compound; case; method; remark; quadrupole coupling C_Q of ¹⁷O [MHz]
amorphous InGaZnO4; "O atom (bonded to 2 Ga and 2 Zn; to 1 Ga and 3 Zn without the defect; 2.36 Å from the defect) at interstitial H (charge -1; as H on metal; nearest metals Ga at 1.7 Å, Zn at 1.7 Å, Zn at 2.8 Å, Ga at 3.1 Å and Zn at 3.2 Å)"; LAK on r2SCAN geometries; "such values missed their lab check; a learned potential made the glass; usually not the lowest form at this charge"; -1.86